- underdense amorphous InGaZnO4 of density 5.24 g/cm³, O atom (bonded to 2 Ga and 1 Zn; 2.37 Å from the defect) at interstitial H (charge -1; as a hydroxyl; nearest metals In at 2.6 Å, Zn at 2.6 Å, Ga at 3.0 Å, Ga at 3.0 Å and Ga at 3.1 Å): r2SCAN meta-GGA (remark: not checked against measurements; a learned potential made the glass; metals trap two of the electrons, and in HSE06 such forms are almost never as stable as charge +1; without the cell's charged background, about 0.2 eV higher per unit of positive charge; with the core hole its sign may differ) ΔEB(O 1s, initial state) with respect to the pristine-film O average -0.21 eV, initial-state chemical shift of the O 1s XPS binding energy from the same atom's defect-free value 0.06 eV
- pristine bixbyite-type In2O3(111), surface In atom (bonded to 5 O, and to Cl of the adsorbate; 1.0 Å below the adsorbate-free surface's top heavy atom; one of 2 alike) beside the adsorbed product of the step HfCl4 → HfCl3* + Cl*, coverage 0.56 per nm²: HSE06 ΔSCF on r2SCAN+rVV10 geometries (remark: its lab check passed, but had no case like this; the product may have lower forms) indium 3d5/2 core-electron binding energy shift (ΔCEBE) from the same level in the substrate 0.08 eV
- BeO (beryllia) in P63mc, cubic stacking inclusion, four layers thick, on (0001), both faces together, repeated every 52 Å: TASK on r2SCAN geometries (remark: not checked against measurements) calculated band gap of the perfect crystal 9.925 eV
- H_i defect in amorphous In-Ga-Zn oxide, cation ratio In:Ga:Zn = 4:1:1, charge +1, as a hydroxyl whose O is bonded to In at 2.13 Å, In at 2.25 Å, In at 2.53 Å, with the next O 1.96 Å from H: r2SCAN meta-GGA (remark: a learned potential made the glass; this method's wavenumbers just missed their lab check) calculated harmonic O-H stretch frequency 3517 cm⁻¹, d(O–H) 0.978 Å, q_Bader(H) 0.59 e
- beta-trisilicon tetranitride, O_i-Al_Si complex, charge +1, spin 1, about C1 symmetry, nucleus: O with 1 N at 1.45 Å and 1 Al at 1.92 Å, part of the defect, 3.63 Å from the atom with the most spin: r2SCAN on HSE06 geometries (remark: in a test radical the isotropic part was over 25% off the all-electron value) ¹⁷O Fermi contact term -23.4 MHz, ¹⁷O anisotropic HFCC A_aniso (A∥ = A_iso + 2A_aniso) -32.0 MHz
- amorphous In-Zn oxide (In:Zn = 1:2), interstitial H (charge 0; as H on metal; nearest metals Zn at 1.7 Å, In at 2.4 Å, Zn at 2.8 Å, In at 2.9 Å and Zn at 3.1 Å): r2SCAN meta-GGA (remark: not checked against measurements; a learned potential made the glass; the structure isn't a minimum in HSE06; this form is never the stable one in HSE06) standard deviation of the complete electron paramagnetic resonance line shape from hyperfine coupling to indium, gallium and hydrogen nuclei 18.6 mT, residual In, Ga and H hyperfine-induced ESR width without the dominant nucleus (SD of the full spectrum about its centre) 13.3 mT, participation ratio (PR) of the spin density as a fraction of a roughly 160-atom cell 0.048
- substitutional Sn on an Ga site near the amorphous HfO2/amorphous InGaZnO4 interface, 2.9 Å into the amorphous InGaZnO4 from interface 1: TASK (remark: one site in one model; shallow levels aren't counted) thermodynamically stable charge state for all Fermi levels in the gap of amorphous InGaZnO4 1 e
- hydrogen at the coincidence-lattice interface of copper (111) with the nitrogen-terminated (0001) face of WC-type TaN, most stable site, one solute atom per 0.66 nm², matched at 4:3 surface cells, rotated by 30°, TaN strained by -0.6% and -0.6%: r2SCAN meta-GGA (remark: an idealized interface, with no sites tried inside the TaN) nearest Cu neighbour distance from the H solute 1.76 Å, H solute charge from Bader analysis -0.27 e, Voronoi cell volume of the H solute 6.1 Å³
- gaseous W(NO), name: nitrosyltungsten: PBE0-D3(BJ)//ωB97X-D3(BJ) (remark: not checked against measurements; a ground state's spin is unsure) IE_v 8.16 eV, IE_ad 8.08 eV, E(neutral) − E(anion) with both at the neutral equilibrium geometry 1.47 eV, adiabatic EA 1.52 eV, first VDE of the corresponding monoanion 1.56 eV
- cubic indium(III) phosphide in F-43m, Si_In-P_In complex, charge +1, Cs symmetry, local vibrational mode: the 10th highest of 10 found about its light atoms, in a phonon gap: r2SCAN meta-GGA (remark: its lab check passed, but had no case like this; the defect has a further local mode, which wasn't calculated; further local modes may be missing) harmonic wavenumber 184 cm⁻¹
- Br atom elimination from IrCl3Br upon gas-phase electron capture to leave the IrCl3⁻ anion: B2GP-PLYP-D3(BJ)//ωB97X-D3(BJ) (remark: not checked against measurements; includes a large, rough spin-orbit shift; a ground state's spin is unsure) reaction threshold energy from thermochemistry at 0 K -1.53 eV
- Ru (ruthenium metal) in P63/mmc, [-12-10]-oriented step edge on the (10-10) face, unreconstructed, one layer high: RPBE on rescaled PBEsol geometries (remark: the same calculation in r2SCAN+rVV10 missed its lab check) E_step per unit length (extrapolated to L → ∞ from terrace widths L = 8.5–16.9 Å) 76.7 meV/Å
- Si–H bond rupture in aqueous medium with F⁻ as the etching species (SiGe represented by the cluster Si(GeH3)(SiH3)(OH)–H), 3 further explicit waters, etchant at 1 mol/L, associative path: PBE0-D3(BJ)/SMD//B3LYP-D4 (remark: this method missed its lab check; the change with temperature is unreliable) log10 of the Eyring rate constant per bond (s⁻¹) at 80 °C and 1 M etchant -1.0
- Al/Ir-terminated IrAl(110) with one Al atom 2.2 Å below the surface replaced by Mg: rev-vdW-DF2 vertical offset of Mg above the highest atoms of the clean substrate -2.25 Å, shift of Mg from its lattice site 0.00 Å, shortest Mg–Ir distance 2.58 Å, shortest Mg–Al distance 2.98 Å, Bader charge of the magnesium atom 1.53 e, maximum host-atom displacement Δr_max 0.08 Å
- baddeleyite-type hafnium dioxide, v_O-N_O complex, charge 0, spin 1/2, on the O site with 4 Hf at a mean 2.20 Å and the O site with 3 Hf at a mean 2.08 Å, about C1 symmetry: PBEsol on HSE06 geometries integrated spin density summed over all Hf sites 0.65 electrons, integrated spin density summed over all N sites 0.06 electrons, integrated spin density summed over all O sites 0.29 electrons
- single Cs atom on freestanding 1H-MoSe2 monolayer with one Se vacancy in the top Se layer, where it lands from above: r2SCAN+rVV10 Cs Bader charge 0.85 e, local magnetic moment on the Cs atom from Hirshfeld partitioning 0.01 μB, net spin moment 1 μB, shortest Cs-Se distance 3.73 Å, shortest Cs-Mo distance 4.11 Å